Calculated properties

| formula | space group | system | theory | remark | result |
|---|---|---|---|---|---|
| low-cristobalite SiO2(101) (single-silanol coverage: 4.9 nm⁻²) | - | band of the Si-O stretch of OH bonded to Si (mixed with the bend of OH bonded to Si; motion of the slab's own bonds; one mode per cell) at the reacting site before the step Hf-O-H* + Ti(OMe)4 → Hf-O-Ti(OMe)3* + MeOH (earlier: HfCl4 binds at O-H and loses Cl as HCl, then H2O replaces the grafted group's Cl with OH, releasing HCl (three times)), 1.6 nm² cell | DFT-PBEsol | not checked against measurements; rough, from few k-points | total in-plane IR intensity per cell (both components added) 68 km/mol |
| isolated Au adatom on Ir(111) under 1.5% biaxial tensile strain | - | - | RPBE | not checked against measurements | hopping barrier along the easiest diffusion direction 0.146 eV |
| wurtzite AlN | P63mc | O on N's site next to interstitial H, net spin 0 μB at charge +2 and 1 μB at charge +1, in a metastable form at charge +2 | DFT-HSE06 | one charge is never the lowest (negative U); the pair isn't bound at some charges; one vibration describes it poorly; such values missed their lab check | electron–phonon coupling strength (Huang–Rhys factor) in charge state +2, from the geometry of charge state +1 20; effective phonon energy ħΩ in charge state +2, along the +2/+1 configuration coordinate 187 meV; effective phonon energy ħΩ in charge state +1, along the +2/+1 configuration coordinate 71 meV |
| Si0.5Ge0.5(100)-(2×1), with one H on each dimer atom, after adsorbing 4.9 HCl per nm² | - | 1.23 nm² cell | r2SCAN+rVV10 | a rebuilt layer, which a real surface needn't reach; one random arrangement of the alloy | mean net Bader charge before modification, lifted surface Si atoms bonded to 3 added Cl atoms 0.81 e |